| formula | space group | theory | ionization energy [eV] |
|---|---|---|---|
| HgZnAsI(001) surface | Pmma | r2SCAN+rVV10 | 5.4 |